Computed values

* an O vacancy near the interface of SiO2 on the polar faces of GaN, 0.7 Å into the amorphous SiO2 from interface 1, the Ga face, (0001), of GaN against SiO2: TASK (remark: one site in one model; a metastable level in HSE06; the same calculation in HSE06 missed its lab check) transition level above valence band of GaN (+2/+1) 1.56 eV, transition level above valence band of GaN (+1/0) 1.03 eV
* O-vacancy defect near the interface between Al<sub>2</sub>O<sub>3</sub> and GaN(0001), a-Al<sub>2</sub>O<sub>3</sub>/GaN(0001) Ga-face, interface 1, 2.7 Å into the a-Al<sub>2</sub>O<sub>3</sub>, site bonded to 3 Al: DFT-HSE06 (remark: one site in one model; one charge is only metastable; includes a wider rearrangement of the stack; a nearby site is lower; a lower state of another sort isn't counted; not converged with the cell's size; a lower structure may be missing; this method missed its lab check) transition level above valence band of GaN (+2/0) 3.45 eV, transition level below conduction band of GaN (+2/0) -0.23 eV, transition level above valence band of amorphous Al2O3 (+2/0) 4.15 eV, transition level below conduction band of amorphous Al2O3 (+2/0) 1.29 eV